Computed values

Calculations on IrCoSi2 (iridium cobalt silicide) [P21] with PBE (remark: without LO-TO splitting) yield a highest-frequency Γ mode without LO–TO splitting of 406 cm-1.
Calculations on the (010) surface of Sr3Ca2O5 [C2/m] (5.2 Å film) with LDA yield a calculated band gap of 1.3 eV.
Calculations on Ga substituting for Pb in Pb2HfTiO6 [P4mm] (1 in 6) with HSE06 (remark: doubtful) yield a calculated largest gap near EF of 1.849 eV.
Calculations on the (100) face of NaTaO3 (sodium tantalum oxide) [Cmcm] (7.2-Å-thick slab) with PBE yield an ionization energy of 7.4 eV.